interstitially incorporated K in amorphous Al3O3N, charge state +1, averaged over cells by r²SCAN (remark: a learned potential made the glass) => strain energy of the glass (at the transition state of migration) 3.47 eV